Simulation summary

Q: What does revPBE give for the point defect Ti$_\text{Mg}$ in cubic Laves phase MgZn$_{2}$ (1 in 8)?
A: The density of states within about 0.4 eV of the Fermi level is 0.368 states/eV per atom.